{"formula": "ZnTiN₂ (zinc titanium nitride)", "sg": "I4̄2d", "case": "applied [001]–[100] shear of +1.12%", "xc": "GGA-PBEsol", "remark": "without LO-TO splitting", "top optical phonon [cm⁻¹]": 758}
{"formula": "Li₃PSe₄ (lithium tetraselenophosphate)", "sg": "Pmn2₁", "xc": "PET-MAD-S 1.6 (machine-learned potential)", "volume [Å³ per atom]": 23}
{"formula": "Ge2PtS6", "sg": "C2/m", "xc": "rVV10", "bulk modulus [GPa]": 44}
{"formula": "Mg₄S₂SeTe", "sg": "Pm", "xc": "r²SCAN", "density [g/cm³]": 2.933, "mean distance to the nearest neighbour [Å]": 2.509, "lattice constant a [Å]": 6.772, "lattice constant b [Å]": 4.216, "lattice constant c [Å]": 7.295, "β of the conventional cell [°]": 90.14}
{"formula": "antifluorite dilithium telluride", "xc": "LC-ωPBE", "calculated smallest direct gap [eV]": 8.641}
{"formula": "PtHf₂Se₃Te₃", "sg": "Cm", "xc": "rVV10", "lowest optical phonon at the zone centre (negative if imaginary) [cm⁻¹]": 39.25}
{"formula": "In₂Zn₂CdO₆", "sg": "R3m", "xc": "r2SCAN+D3(BJ)-ATM", "volume [Å³ per atom]": 13}
{"formula": "Mo₄HfSc", "sg": "F4̄3m", "case": "pressurized to 10 GPa", "xc": "r2SCAN+SOC", "volume [Å³ per atom]": 17}
{"formula": "MgTe (magnesium telluride)", "sg": "R3̄m", "case": "biaxial ε_∥ = +0.5%, (0001) plane", "xc": "r2SCAN+D3(BJ)", "remark": "without LO-TO splitting", "top optical phonon [cm⁻¹]": 257}
{"formula": "Bi₄Sr₃BaCs₄", "sg": "I4̄2m", "case": "biaxial ε_∥ = -1.6%, (001) plane", "xc": "HSE", "lowest optical phonon at the zone centre (negative if imaginary) [cm⁻¹]": 26.23}
{"formula": "Mg4SSeTe2", "sg": "P3m1", "xc": "PET-OMAD-S (machine-learned potential)", "elastic constant C44 [GPa]": 11.14, "Poisson's ratio (Hill average)": 0.362, "longitudinal speed of sound in a polycrystal [km/s]": 4.125, "transverse speed of sound in a polycrystal [km/s]": 1.916, "elastic Debye temperature [K]": 210.2}
{"formula": "Be₂SSe", "sg": "P4̄m2", "case": "pressurized to 3 GPa", "xc": "SOGGA", "remark": "without LO-TO splitting", "top optical phonon [cm⁻¹]": 656}
{"formula": "ZnCuAgSc", "sg": "F4̄3m", "xc": "LDA", "remark": "without LO-TO splitting", "top optical phonon [cm⁻¹]": 250}
{"formula": "Se₄I₄Br₃Cl", "sg": "P1", "xc": "r2SCAN+D3(BJ)", "mean electron mass [electron masses]": 1.14}
{"formula": "Hg₆SSe₂Te₃", "sg": "P3m1", "xc": "r²SCAN", "lowest optical phonon at the zone centre (negative if imaginary) [cm⁻¹]": 13.12}
{"formula": "ZrC₂", "sg": "P6/mmm", "xc": "r²SCAN", "density [g/cm³]": 6.491, "mean distance to the nearest neighbour [Å]": 2.067, "lattice constant a [Å]": 3.221, "lattice constant c [Å]": 3.281, "mean distance from the C site to its 3 nearest neighbours [Å]": 1.860}